Calculated properties

formula  symmetry  case  method  work function [eV]
Ta5W4  I4/mmm  (110)-oriented surface, 20.5 Å film  HISS  5.14